Computed values

At the PET-OMat-S (machine-learned potential) level, half-Heusler HfRhBi shows an atomic volume of 22 Å³/atom.
According to r²SCAN, 2H-YCuO$_2$ has a calculated electronic band gap of 3.0 eV. When YCuO2 (phase not stated) is measured, the optical gap is 3.5 eV.
At the r²SCAN level, Fr2ZnF4 (I4/mmm) (remark: without LO-TO splitting) shows a top zone-centre optical mode of 409 1/cm.
According to SG4, InGa$_2$N$_2$Sb (Cm) has an E$_{form}$ of 0.0 eV/atom.
According to PET-OMat-S (machine-learned potential), Ba$_4$AlGaTe$_8$ (Pm) has a polycrystalline transverse sound velocity of 1.564 km/s and a Debye temperature (elastic) of 154.2 K.
According to r²SCAN, TaTiFe$_4$ (F$\bar{4}$3m) (on the lattice of HfTiFe4) (remark: doubtful) has a calculated electronic band gap of 0.0 eV.
At the r²SCAN level, GdRu$_2$ (Fd$\bar{3}$m) (remark: not the ground state; doubtful) shows a lowest optical phonon frequency at Γ (imaginary shown as negative) of -49.97 1/cm.
According to HSE06, TaIrCoNi (I$\bar{4}$m2) has an E$_{form}$ of -0.4 eV/atom.